According to r²SCAN, an α-In2Se3-type monolayer of Al2S2Se (S-Al-S-Al-Se from the bottom) (the polar form is the one with its fourfold metal below, in the reversed form with its fourfold metal above, on the polar form's lattice) (remark: not checked against measurements) has a calculated bandgap of 2.83 eV.
At the PBEsol on HSE06 geometries level, a Ga vacancy with added 2 H (charge -1; 2.9 Å into the amorphous InGa3Zn2O8 from the interface; nearest its centre are H at 1.0 Å, H at 1.1 Å and O at 1.7 Å) in a stack of all-amorphous HfO<sub>2</sub>-on-InGa<sub>3</sub>Zn<sub>2</sub>O<sub>8</sub> stack (remark: atoms' shifts narrowly missed their lab check; one small model of the interface; includes a wider rearrangement of the stack) shows an O 1s ΔBE due to the defect (initial state, single atom, r = 4.1 Å from the defect centre) of 0.06 eV.
At the rev-vdW-DF2 level, the reaction Co(acac)2* → Co(CH3C(O)CHC(CH2)O)(acac)* + H* on Co/Si-terminated CoSi(100) precovered with 3.8 I per nm² (1.56 nm² cell, acac: acetylacetonate) (remark: this method missed its lab check on clean surfaces' barriers; a pose with a barely broken bond is lower; an adsorbed state may be short-lived; the barrier may be too high, as the path starts above the reactants' lowest state; the search may have missed a lower arrangement of the layer) shows an activation energy from the adsorbed reactant of 1.30 eV.
At the r²SCAN on HSE06 geometries level, the Al–Be complex (Al<sub>Ga</sub>–Be<sub>Ga</sub>) in gallium(III) nitride (charge 0, spin 1/2, about Cs symmetry, nucleus: N with 1 Al at 1.89 Å and 2 Ga at 1.94 Å, with the most spin) (remark: in a test radical the isotropic part was over 25% off the all-electron value) shows a ¹⁴N isotropic hyperfine coupling constant of 49.0 MHz and a dipolar hyperfine coupling T of ¹⁴N (A∥ = A<sub>iso</sub> + 2T) of 34.4 MHz.